ZrGeAs (space group P4/nmm) was studied in r²SCAN, where its Ge quadrupolar coupling constant C_Q (absolute value) equals 72.1 MHz, its position of the highest-frequency peak in the germanium NQR spectrum equals 12.0 MHz, its electric field gradient V_zz at As equals 6.10 ×10²¹ V/m², its As quadrupolar asymmetry parameter η_Q equals 0.00, its As quadrupolar coupling constant C_Q (absolute value) equals 45.9 MHz and its position of the highest-frequency peak in the arsenic NQR spectrum equals 22.9 MHz.
Na2CaOsO6 (space group #14) was studied in r²SCAN, where its average volume per atom equals 12.6 Å³ per atom.
Within r²SCAN, NbO2 (space group I41/a) is found to have an effective mass of electrons of 0.82 m_e.
Within r²SCAN, Zr2Ni2Zn (space group #127) is found to have a Ni quadrupolar coupling constant C_Q (absolute value) of 22.3 MHz, a position of the highest-frequency peak in the nickel NQR spectrum of 11.2 MHz, an electric field gradient V_zz at Zn of 4.38 ×10²¹ V/m², a Zn quadrupolar asymmetry parameter η_Q of 0.00, a Zn quadrupolar coupling constant C_Q (absolute value) of 12.9 MHz and a position of the highest-frequency peak in the zinc NQR spectrum of 3.88 MHz.
Within r2SCAN+rVV10, Na2TlGdI6 (space group #5) is found to have a net magnetization of 0.70 μB per atom.
Within r²SCAN, SrZn2Ge2 (space group #139) is found to have a density of 5.96 g/cm3.
Within r²SCAN, ordered Cu3Ge0.75Si0.25 (space group #123) is found to have an ε_1 at 633 nm of -18 and an ε_2 at 633 nm of 5.7.
V6MnIn (space group Pm-3) was studied in r²SCAN, where its reflectance at a wavelength of 450 nm equals 56 %, its reflectance at a wavelength of 550 nm equals 60 %, its reflectance at a wavelength of 633 nm equals 65 % and its reflectance at a wavelength of 650 nm equals 66 %.
FrZnBi (space group P-6m2) was studied in r2SCAN+rVV10, where its density of states at the Fermi level equals 0.021 per eV per atom.
CuZnCoF6 (space group C2/c) was studied in r2SCAN+U, where its rigidity modulus equals 32.9 GPa, its Young's modulus equals 88.0 GPa, its transverse contraction ratio equals 0.34, its density equals 4.89 g/cm3, its bulk modulus B equals 86.4 GPa and its universal anisotropy index A^U equals 0.44.
Within r²SCAN, HoNi2P2 (space group I4/mmm) is found to have an average interband ε₂ between 800 and 2500 nm of 26.
Within r2SCAN with spin–orbit coupling, ordered TlYTe1.5Se0.5 (space group #156) is found to have a r2SCAN-calculated gap including spin-orbit effects of 0.80 eV.
Within r²SCAN, Hf3Ni4Bi2Sb2 (space group #121) is found to have a ΔE_f of -0.50 eV/atom.
HfCoCu (space group #63) was studied in r²SCAN, where its elastic tensor component C44 equals 52.2 GPa, its elastic tensor component C55 equals 105 GPa and its elastic tensor component C66 equals 71.3 GPa.
AgAmBr6 (space group #12) was studied in r2SCAN+rVV10, where its d_NN(Ag–Br) equals 2.62 angstrom and its d_NN(Am–Br) equals 2.71 angstrom.
Ca2LaAg (space group #99) was studied in r²SCAN, where its average net Bader charge per Ca atom equals 0.80 e, its average net Bader charge per La atom equals 0.19 e and its average net Bader charge per Ag atom equals -1.79 e.
Cu2CdSiTe2S2 (space group #42) was studied in r²SCAN, where its average Bader volume of Cu equals 15.4 Å^3, its average Bader volume of Cd equals 21.5 Å^3, its average Bader volume of Si equals 11.0 Å^3, its average Bader volume of Te equals 35.2 Å^3 and its average Bader volume of S equals 26.3 Å^3.
RaPbCl4 (space group #123) was studied in r2SCAN shifted to the HSE06 gap with spin–orbit coupling, where its refractive index for 589 nm light polarised normal to the c axis equals 1.96 and its n_c(589 nm) equals 1.95.
Sr2MgRh2 (space group #71) was studied in r²SCAN, where its average Bader volume of Sr equals 20.1 Å^3, its average Bader volume of Mg equals 9.7 Å^3 and its average Bader volume of Rh equals 34.8 Å^3.
Within r²SCAN, Pd2NiGa (space group #225) is found to have an electron occupation of the 4d subshell per palladium atom of 9.3, a centre of gravity of the occupied Pd 4d states with respect to the Fermi energy of -3.52 eV, an electron occupation of the 3d subshell per nickel atom of 8.9, a centre of gravity of the occupied Ni 3d states with respect to the Fermi energy of -1.18 eV, an electron occupation of the 4s subshell per gallium atom of 1.2 and a centre of gravity of the occupied Ga 4s states with respect to the Fermi energy of -7.38 eV.
KGeH2F8 (space group #2) was studied in r²SCAN, where its conduction-band effective mass 8° off the ac-plane normal equals 7.5 m_e and its effective electron mass at 5° to the a direction equals 49 m_e.
Within r²SCAN, Sc3Pd4Ga2 (space group #12) is found to have an average volume per atom of 17.5 Å³ per atom.
Within r2SCAN shifted to the HSE06 gap, Ca2RhSbO6 (space group #14) is found to have a refractive index n (λ → ∞) of 2.22, an electronic dielectric constant of 4.91, an optical constant n at 589 nm of 2.34, a birefringence Δn at long wavelengths of 0.018, a Δn at 589 nm of 0.029 and an optical absorption edge at 1 μm⁻¹ (direct transitions only) of 2.75 eV.
Within r²SCAN, PbHg2TeO6 (space group #148) is found to have an electron occupation of the 5s subshell per tellurium atom of 0.7, an occupied Te 5s band center relative to the valence band maximum of -10.03 eV, an electron occupation of the 5p subshell per tellurium atom of 1.3, an occupied Te 5p band center relative to the valence band maximum of -5.70 eV, an electron occupation of the 2p subshell per oxygen atom of 5.0 and an occupied O 2p band center relative to the valence band maximum of -2.93 eV.